DFT results

[DFT-PBE] In4PN3 [P-43m]: G_Hill = 41.13 GPa, VRH Young's modulus = 108.1 GPa, C11 = 131.5 GPa, C12 = 79.95 GPa, C44 = 56.26 GPa, ν_H = 0.314
[SevenNet-0 (machine-learned potential)] Cd₂SSe [R3̄m]: G_Hill = 23.21 GPa, VRH Young's modulus = 62.32 GPa, C11 = 97.87 GPa, C12 = 51.46 GPa, C13 = 48.50 GPa, C33 = 101.8 GPa
[MACE-MPA-0 (machine-learned potential)] geversite (PtSb₂): G_Hill = 47.11 GPa, VRH Young's modulus = 120.9 GPa, C11 = 172.5 GPa, C12 = 52.92 GPa, C44 = 40.14 GPa, ν_H = 0.283; vs expt.: C11 = 260 GPa (pyrite, single crystal, 298 K, ultrasonic pulse-echo), C12 = 68 GPa (pyrite, single crystal, 298 K, ultrasonic pulse-echo), C44 = 59 GPa (pyrite, single crystal, 298 K, ultrasonic pulse-echo)
[PET-OMat-S (machine-learned potential)] PtCo₂Al₆ [Immm]: G_Hill = 35.14 GPa, VRH Young's modulus = 95.97 GPa